DFT results

When Sc3Zn4Si4 (space group Immm) (-3.6% [010] uniaxial strain) is calculated with vdW-DF3-opt1, the density of states within about 0.4 eV of the Fermi level is 0.436 states/eV per atom.

When NaAgZnSnS4 (space group I-4) (under biaxial strain of +3% in the (100) plane) is calculated with HSE06 hybrid DFT, the lattice constant c is 13.12 Å, the density is 3.787 g/cm³, the mean distance to the nearest neighbour is 2.458 Å, the shortest distance from Zn to its first shell of neighbours is 2.379 Å, the longest distance from Zn to its first shell of neighbours is 2.381 Å and the strain normal to the (100) plane is -4.503 %.

When Hg2Ge2PAs3 (space group C2) (C2 ordering, 42% unlike pairs) is calculated with r2SCAN meta-GGA, the formation energy is 0.01 eV/atom.

When Sc6Ni2Ga3Sn (space group I4mm) is calculated with r2SCAN meta-GGA, the formation energy is -0.59 eV/atom.